Computed values

At the PET-OMAD-S (machine-learned potential) level, HfZr2AlN (space group Cmcm, #63) shows a bulk modulus of 128 GPa.

According to r2SCAN, Sn2Ge3C (space group P3m1, #156) has a density of states within about 0.2 eV of the Fermi level of 0.094 states/eV per atom.